When an O vacancy near the interface of SiO2 on Si(001) under 1.5% biaxial tension (2.7 Å into the amorphous SiO2 from interface 1, at a site bonded to 2 Si) is calculated with HSE06 (remark: one site in one model; this method missed its lab check), the Fermi contact coupling of 29Si at the atom carrying the most spin, charge state +1 is -774.8 MHz.
We ran HSE06 on a Si vacancy near the interface of Si4O5N2 on Si(001) (1.8 Å into the Si from interface 2, at a site bonded to 4 Si) (remark: one site in one model; this method missed its lab check) and found that its Fermi contact coupling of 29Si at the atom carrying the most spin, charge state +1 is -165.7 MHz.
When a vacant C site near the SiO2/4H-SiC interface, SiO2 on both polar faces (0.6 Å into the 4H-SiC from interface 2, the C face, (000-1), of 4H-SiC against SiO2, at a site bonded to 4 Si) is calculated with HSE06 (remark: one site in one model; the defect moves or rebonds away from this site; this method missed its lab check), the Fermi contact coupling of 29Si at the atom carrying the most spin, charge state +1 is -642.6 MHz.